Simulation summary

With r2SCAN meta-GGA, we obtain for Ba4SrIn6 (space group P-6m2) a lattice parameter a of 6.350 Å and a c-axis lattice parameter of 11.38 Å.
Calculations on 1T-NbSe2 with r²SCAN-L yield a DOS near EF (about ±0.4 eV) of 0.568 states/eV per atom.
With DD-r²SCANH, we obtain for LiH3Se2O6 (space group P1) a calculated largest Eg near the Fermi energy of 7.880 eV and a calculated energy gap between occupied and unoccupied states of 7.880 eV. In experiments on LiH3Se2O6 (Pc), the optical gap is 4.9 eV (single crystal, 298 K, approximate value, optical absorption edge).
With r²SCAN+D3(BJ), we obtain for the neutral Cu interstitial (Cu_i) in BeZnS2 (space group Pna21) (32-atom cell) a calculated largest Eg near the Fermi energy of 2.887 eV and a calculated energy gap between occupied and unoccupied states of 0.000 eV.
Calculations on a neutral O vacancy (site 7 of 8) in CaV4O8 (space group P1) (26-atom cell) with r2SCAN meta-GGA yield a DOS near EF (about ±0.4 eV) of 0.308 states/eV per atom, a spin polarization P close to the Fermi level of 99.47 %, a total magnetization of the cell of 14 μ_B and a highest spin magnetic moment among all atomic sites of 1.552 μ_B.
Calculations on a MnFe3Co2(010) slab (space group Cmmm) (17.9 Å film) with DFT (PBEsol) yield a surface energy of 2.79 J m-2.
With DFT (PBEsol), we obtain for a Pt3Ni7(110) slab (space group Pmm2) (6.3 Å film) a calculated band gap of 0.00 eV.
Calculations on As replacing Ge (As_Ge) (site 3 of 3) in ordered Ge0.75Si0.25 (space group Pmc21) (1 in 24) with DFT (PBEsol) yield a calculated energy gap between occupied and unoccupied states of 0.000 eV.
Calculations on In2Sn2BiSb (space group Pm) with MACE-MPA-0 (machine-learned potential) yield a mixing enthalpy with respect to P3m1 InSnSb and P3m1 InSnBi of 1.638 meV per atom.
Calculations on Mn substituting for Nb (6-fold site) in Nb2V2C3 (space group R3m) (1 in 8) with optB86b-vdW yield a DOS near EF (about ±0.4 eV) of 0.587 states/eV per atom.
Calculations on Fe2Ir2Rh2Pt3 (space group Cm) with PBEsol+SOC (remark: not the ground state) yield a DOS near EF (about ±0.4 eV) of 1.158 states/eV per atom, a highest spin magnetic moment among all atomic sites of 2.760 μ_B and a maximum on-site orbital magnetic moment (absolute value) of 0.096 μ_B.
With DFT (PBEsol), we obtain for a neutral missing Ge atom (v_Ge) (site 4 of 4) in Rh3IrGe4 (space group Pm) (32-atom cell) a DOS near EF (about ±0.4 eV) of 0.524 states/eV per atom.